[r²SCAN] Al2PAs in C222: lattice constant a = 5.580 Å, lattice constant b = 16.73 Å, lattice constant c = 5.572 Å
[EAM (force field)] Co7Cu3 in P3m1: bulk modulus = 159 GPa
[r²SCAN] Zr5TiN6 in P-3m1, O_i^0 defect, calculated in a cell of 36 atoms: largest shift of a host atom = 0.314 Å
[BEEF-vdW] FeGeOSe in Pca21, two-dimensional crystal, number of layers: 1 (remark: not the ground state): net moment = 1.00 μB/atom
[HSE] Zr3AlC in Cmcm, Al_Zr^0 defect (14-fold site), calculated in a cell of 30 atoms: density of states within about 0.4 eV of the Fermi level = 0.490 states/eV per atom
[r²SCAN] LiSrBO3 in P21/c, Ga_B defect, site fraction 1/4: substitution energy = 3.83 eV
[GGA-PBEsol] V2CS in R-3m: bulk modulus = 216 GPa
[OFR2] scheelite-type PrAsO4: net moment = 0.33 μB/atom
[PET-OMat-S+D3(BJ) (machine-learned potential)] InAsS4 in I-4, Ge substituting for As, 1 in 5: substitution energy = -0.37 eV
[PBEsol+D3(BJ)] MgCdZnSe3 in Imm2, (010) surface, 4.2 Å film: ionization energy = 5.96 eV
[PET-OMat-S+D3(BJ) (machine-learned potential)] BeHgZnTe3 in Imm2: shear modulus (Hill average) = 21.91 GPa, Young's modulus (Hill average) = 57.26 GPa, Poisson's ratio (Hill average) = 0.307, longitudinal speed of sound in a polycrystal = 3.477 km/s, transverse speed of sound in a polycrystal = 1.835 km/s, elastic Debye temperature = 201.2 K
[r²SCAN] YbNi2Si2 in I4/mmm, neutral Si vacancy, 25-atom cell, from the pure elements: defect formation energy = 2.91 eV